First-principles data

Zn_Al defect near the interface between amorphous Al2O3 and the amorphous InGa3Zn2O8 beneath it, interface 1, depth 5.2 Å into a-Al2O3, 6 oxygen neighbors / TASK (remark: one site in one model; the glass itself may hold the carrier; the same calculation in HSE06 missed its lab check) / defect level (0/-1) above EV of a-InGa3Zn2O8: 0.57 eV